Ta4C3P in R-3m; HSE06; density of states N(E) averaged over approximately EF ± 0.2 eV: 0.321 states/eV per atom
Pt₄Se in P4̄2₁c; HSE06 (remark: doubtful: the average over energy may be far from the value at the Fermi level itself, and can even change the other way); density of states N(E) averaged over approximately EF ± 0.2 eV: 0.326 states/eV per atom
HoCoC in P4₂/mmc, pressurized to 2.5 GPa; PBEsol; density of states N(E) averaged over approximately EF ± 0.2 eV: 3.185 states/eV per atom; spin polarization ratio near the Fermi energy: -85.86 %; largest single-site spin moment (m_max): 3.688 Bohr magnetons
cubic perovskite BaRuO₃ in Pm3̄m, pressurized to 12 GPa; r²SCAN; density of states N(E) averaged over approximately EF ± 0.2 eV: 0.262 states/eV per atom; spin polarization ratio near the Fermi energy: -44.89 %; largest single-site spin moment (m_max): 1.437 Bohr magnetons